We ran r²SCAN+rVV10 on one Li atom on free-standing graphene with a Stone-Wales defect (at the transition state for passing through) and found that its distance from the sheet's mid-plane is 0.00 Å, its Bader charge of Li is 0.83 e, its shortest Li-C distance is 1.64 Å and its deformation energy of the sheet is 0.90 eV.

We ran r²SCAN+rVV10 on one Mg atom on a free-standing pristine WSe2 monolayer with the trigonal prismatic 1H structure (where it lands) (remark: this method missed its lab check) and found that its distance from the sheet's mid-plane is 4.16 Å.

When one Ti atom on free-standing pristine monolayer 1H-MoSe2 (where it lands) is calculated with r²SCAN+rVV10 (remark: this method missed its lab check), the distance from the sheet's mid-plane is 3.17 Å.

We ran r²SCAN+rVV10 on one Nb atom on a free-standing 1H-MoS2 monolayer with an S tetravacancy, two adjacent sites vacant in both the top and bottom faces (at the transition state for passing through) and found that its distance from the sheet's mid-plane is 0.62 Å, its Bader charge of Nb is 1.17 e, its Hirshfeld moment of Nb is 0.02 μB, its net spin moment is 1 μB, its shortest Nb-Mo distance is 2.30 Å and its shortest Nb-S distance is 2.50 Å.